[a learned potential, Reuss's bound at 300 K, on a structure that the potential relaxed and DFT didn't] PbO₂ (space group P2/m): MLIP-predicted bulk modulus (Reuss average) at room temperature = 37.5 GPa [lab value: PbO2 (rutile type, P42/mnm): bulk modulus 175 GPa]
[a learned potential, Reuss's bound at 300 K, on a structure that the potential relaxed and DFT didn't] Li₃Zr₂Ir₄Te₁₂ (space group P2/m): MLIP-predicted bulk modulus (Reuss average) at room temperature = 36.6 GPa
[a learned potential, Reuss's bound at 300 K, on a structure that the potential relaxed and DFT didn't] MgSc₆C₂O₆ (space group Fm-3m): MLIP-predicted bulk modulus (Reuss average) at room temperature = 171.1 GPa
[a learned potential, Reuss's bound at 300 K, on a structure that the potential relaxed and DFT didn't] Y₈O₁₀(O₂)F₂ (space group C2/m): MLIP-predicted bulk modulus (Reuss average) at room temperature = 143.3 GPa
[a learned potential, Reuss's bound at 300 K, on a structure that the potential relaxed and DFT didn't] SrZr₄N₅ (space group C2/m): MLIP-predicted bulk modulus (Reuss average) at room temperature = 206.9 GPa
[a learned potential, Reuss's bound at 300 K, on a structure that the potential relaxed and DFT didn't] MnFe4Co6Si (space group Immm): MLIP-predicted bulk modulus (Reuss average) at room temperature = 186.6 GPa